First-principles data

At the r2SCAN meta-GGA level, a Ga atom (bonded to 4 O; 3.91 Å from the defect) at an O vacancy holding one H (charge +1; as H on metal; the missing O was bonded to 1 In and 2 Ga; nearest metals Ga at 1.7 Å, Ga at 1.8 Å, In at 2.6 Å, Ga at 3.3 Å and In at 3.7 Å) in amorphous indium gallium oxide with an atomic In:Ga ratio of 1:5 (remark: such values missed their lab check; a learned potential made the glass) shows a ⁷¹Ga C_Q of -22.4 MHz and a η (EFG) of 0.83.
According to PBEsol on r2SCAN geometries, Nb-for-Mo substitution in amorphous Mo2C (mean over sites) (remark: not checked against measurements; a learned potential made the glass) has a substitutional formation energy referenced to bulk Nb and bulk Mo of -0.39 eV.
According to LDA on r2SCAN+rVV10 geometries, a short-circuited Al(001)/PbTiO3(001)/Al(001) capacitor with a tetragonal P4mm film (16 cation planes thick, ending in TiO2 below and PbO above, fcc Al strained to fit the film, abrupt single-domain model, polarized toward the top interface) (remark: not checked against measurements; carriers spilled into the film in r2SCAN+rVV10, so barriers and fields reflect a pinned band edge, not the interface) has an out-of-plane electric field Ez inside the film (negative if antiparallel to P) of 1.1 MV/cm.
According to r2SCAN meta-GGA, an O atom (bonded to 2 In and 2 Zn; to 1 In and 2 Zn without the defect; 3.33 Å from the defect) at an O vacancy holding one H (charge -1; as H on metal; the missing O was bonded to 2 In and 2 Zn; nearest metals Zn at 1.7 Å, In at 1.9 Å, Zn at 2.2 Å, In at 2.4 Å and Zn at 3.3 Å) in amorphous indium gallium zinc oxide with an atomic ratio of In:Ga:Zn = 3:1:1 (remark: not checked against measurements; a learned potential made the glass; it may ionize in a larger cell; metals trap two of the electrons, and in HSE06 such forms are almost never as stable as charge +1; without the cell's charged background, about 0.2 eV higher per unit of positive charge; with the core hole its sign may differ) has an initial-state O 1s core-level shift (CLS) from the mean O binding energy in the defect-free film of -0.26 eV and an initial-state chemical shift of the O 1s XPS binding energy from the same atom's defect-free value of -0.08 eV.
According to DD-r2SCAN, the hydrogen–carbon complex (H(i)–C(Si)) in quartz (SiO2) (P3221, trigonal) (net spin 0 μB at charge +1 and 1 μB at charge 0, in a metastable form at charge +1) (remark: it has rearranged away from the named sites; one charge is never the lowest (negative U)) has a ΔQ in the one-dimensional configuration coordinate diagram (+1/0) of 2.93 amu^½ Å and a maximum ionic displacement between the +1 and 0 charge states of 0.61 Å.
According to r2SCAN+rVV10 on rescaled rev-vdW-DF2 geometries, penetration of atomic hydrogen into the silicon-terminated (021) surface of ZrSi2 (axes c < a < b, the most weakly bound atom of an adsorbed layer of 9.8 H atoms/nm² (6 per cell), with the others left on the surface, from its most stable site up to 2.58 Å deep to that 2.58 to 5.16 Å deep) (remark: not checked against measurements) has an overall activation barrier Ea (not ZPE-corrected) of 0.39 eV.
According to HSE06 hybrid DFT, Nb on Hf's site next to interstitial N in monoclinic HfO2 (P21/c) (in its lowest form at each charge) (remark: not checked against measurements) has an Ω_rel for q = +2 with EF at the valence-band maximum of 0.3 Å^3, a relaxation volume at charge +2, Fermi level at the bottom of the conduction band of 0.4 Å^3, a sensitivity of the defect formation energy to biaxial tensile strain in the (001) plane, charge state +2, electron chemical potential at the VBM of -17 meV/% and a ∂E_form/∂ε for [100] uniaxial loading with free lateral relaxation, tensile strain positive, charge +2, Fermi energy at the VBM of 61 meV/%.
At the optB88-vdW//rev-vdW-DF2 level, SiH3 adsorbed on Mo(321) precovered with 7.2 Cl per nm² (1.11 nm² cell) (remark: the same calculation in rev-vdW-DF2 missed its lab check on clean surfaces) shows a formation energy ΔEf with respect to gaseous SiH4 and H2 of -1.55 eV and an adsorption energy penalty vs. the clean surface (positive = weaker binding) of 0.69 eV.
At the binary-encounter-Bethe (BEB) theory on G0W0 levels//ωB97X-D3(BJ) level, gaseous NiHBr (name: bromohydridonickel) (remark: not checked against measurements) shows a Maxwellian-averaged ionization rate coefficient at an electron temperature of 2 eV of 2.5e-16 m³/s, a Maxwellian-averaged ionization rate coefficient at an electron temperature of 3 eV of 2.1e-15 m³/s, a Maxwellian-averaged ionization rate coefficient at an electron temperature of 5 eV of 1.3e-14 m³/s and a Maxwellian-averaged ionization rate coefficient at an electron temperature of 10 eV of 6.1e-14 m³/s.
At the r2SCAN meta-GGA level, fluorine hopping between interstitial positions in Ta2AlC (P63/mmc, hexagonal) (at the highest saddle for diffusion in three dimensions, F next to 3 Ta and 3 C, host C displaced off the lattice sites) shows a smallest ħω of the three localized F modes in a rigid host lattice of 54 meV, an intermediate ħω of the three localized F modes in a rigid host lattice of 59 meV and a highest F vibrational frequency ħω in the rigid-lattice approximation of 59 meV.
According to r2SCAN+rVV10, the reaction In-O + NH3 → In-NH2 + H-O of one molecule with one In-O bond in In2O3 glass (at one 2.1 Å bond picked for a low transition state, with the attacked In bonded to 5 O, and the leaving O to 4 In at angles of 109°, 122° and 123° to the bond, before the molecule comes) (remark: a learned potential made the glass) has a net charge on the attacked In by Bader partitioning of 1.89 e and a Bader charge of the leaving oxygen of -1.26 e.
At the r2SCAN meta-GGA level, Li on Ta's site in Ta2C (P-3m1) (remark: not checked against measurements) shows a Li impurity formation energy, referenced to bulk Li and bulk Ta of 2.92 eV.